Al8ZnNi6 (R-3), Cd_Al (11-fold site), 1 in 16; DFT-LDA (remark: doubtful: it includes the strain energy of another functional's geometry); substitutional energy 1.40 eV
KFeO3 (R-3m); DFT-LDA (remark: doubtful: it includes the strain energy of another functional's geometry); E_f -1.79 eV per atom
LaH2Cl, V_H^× (6-fold site) in a sheet, 72-atom cell; r2SCAN meta-GGA; E_vac − E_CBM 3.96 eV
BiRhCa (Pnma), (010)-oriented surface, 7.0 Å film; DFT (PBEsol); N(E) within ~0.2 eV of EF 0.784 states/eV per atom
GaScY2N (P4/mmm), V_Ga^×, 30-atom cell; SCAN+rVV10; N(E) within ~0.4 eV of EF 0.650 states/eV per atom
NbLuO4 (C2/m), (001)-oriented surface, 13.5 Å film; vdW-DF-cx (remark: doubtful: it includes the strain energy of another functional's geometry); surface energy per unit area 1.23 J/m²
CoPS3 (C2/m), ultrathin sheet, 2 layers; DFT-LDA; work function φ 5.05 eV
In2ScN3 (P-3m1); MACE-MPA-0 (machine-learned potential); E_f -0.47 eV per atom
Pd2Sn4Sb (R-3m), neutral Sn-on-Sb antisite, 28-atom cell; LAK; N(E) within ~0.4 eV of EF 0.419 states/eV per atom
La5NS4 (R-3m); SevenNet-0 (machine-learned potential); stiffness matrix element C44 44.30 GPa; Poisson's ratio (Hill) 0.347; polycrystalline P-wave velocity 4.660 km s⁻¹; shear sound speed (polycrystalline) 2.258 km s⁻¹; Debye temperature from elastic constants 262.1 K
SnBa2TeS6 (Pmn21); mBEEF; reflectivity R(λ = 589 nm) 28.50 %; n(589 nm) 3.269; 589 nm extinction coefficient 0.253; n(193 nm) 1.933; 193 nm extinction coefficient 1.773
Li3MoO3F3 (R3), neutral O vacancy, 40-atom cell; HSE06 hybrid DFT; calculated max. energy gap near EF 3.677 eV; calculated HOMO-LUMO gap 1.752 eV
Pd4CaGe2 (P42/mnm), (001)-oriented surface, 5.8 Å film; r2SCAN-L; N(E) within ~0.2 eV of EF 0.396 states/eV per atom
CdI2-type SiS2 (P-3m1), Mg_Si, 6.25% Mg; DFT-LDA; calculated max. energy gap near EF 1.108 eV; calculated HOMO-LUMO gap 0.000 eV
AcCsS2 (R-3m), As_S, 1 in 14; r2SCAN+D3(BJ); substitutional energy 3.46 eV
ZrBrCl, neutral Zr vacancy in a sheet, 36-atom cell, from the pure elements; DFT (PBEsol); defect formation energy 1.67 eV
La2CuSi (R3m), (11-20) surface, 4.2 Å film; HSE06 hybrid DFT; calculated band gap 0.00 eV
Ti3Ru3IrPt2Sn3 (Imm2); DFT-LDA (remark: doubtful: it includes the strain energy of another functional's geometry); enthalpy of mixing ΔH_mix from the I-4m2 end members TiRuIrSn and TiRuPtSn -3.438 meV per atom
Ag3Ca5 (Fmmm), V_Ag^× (10-fold site), 32-atom cell; DFT (PBEsol); N(E) within ~0.4 eV of EF 0.726 states/eV per atom
Mg2ZrFeRh4 (P4/mmm), Li substituting for Mg (site 1 of 2), 1 in 8; PBEsol+DMFT; largest paramagnetic-state d-shell local moment at long times 2.966 μ_B; largest instantaneous d-shell magnetic moment 3.094 μ_B
2H-CuAlO2, B substituting for Cu, 1 in 8; DFT (PBEsol); substitutional energy 2.12 eV
Pb6STe5 (P-3m1); optB86b-vdW; calculated max. energy gap near EF 0.668 eV; calculated HOMO-LUMO gap 0.668 eV
Pt5Ti (Cmmm), (100)-oriented surface, 9.7 Å film; DFT (PBEsol); work function φ 5.23 eV
VMnIrNi (Pmmm), neutral Ni vacancy, 32-atom cell; DFT (PBEsol) (remark: doubtful); N(E) within ~0.4 eV of EF 0.877 states/eV per atom; spin polarization near the Fermi level -6.01 %; total spin magnetic moment of the cell 12.21 μ_B; largest atomic spin magnetic moment 2.155 μ_B
VBa3O5 (I4/mcm), Vac_Ba^× (10-fold site), 36-atom cell; r2SCAN+D3(BJ)-ATM; total spin magnetic moment of the cell 2 μ_B; largest atomic spin magnetic moment 0.730 μ_B
CaSb2F12 (C2); r2SCAN+D3(BJ); unit-cell edge length a 5.147 Å; lattice parameter b 8.857 Å; unit-cell edge length c 9.640 Å; mass density 3.936 g/cc; average nearest-neighbor distance ⟨dNN⟩ 1.920 Å; β angle of the conventional unit cell 100.8 deg
ZrKF5 (Immm); GW (G0W0 from r2SCAN); calculated band gap 10.76 eV
Al3Ru4B2 (P4/mmm), V_B^×, 36-atom cell; r2SCAN meta-GGA; N(E) within ~0.4 eV of EF 0.385 states/eV per atom
Ti4AuC2Sb (P-6m2), neutral Au-on-Sb antisite, 32-atom cell, from the pure elements; r2SCAN+SOC; defect formation energy -0.77 eV
CdZn2S3 (R3m), (11-20) surface, 3.9 Å film; HSE06 hybrid DFT; ionization energy 6.84 eV
SrAu2Ga2 (P4/nmm); HSEsol; N(E) within ~0.4 eV of EF 0.383 states/eV per atom
NiPt2Ge4 (R-3m), (11-20)-oriented surface, 3.9 Å film; HSE06 hybrid DFT; N(E) within ~0.2 eV of EF 0.459 states/eV per atom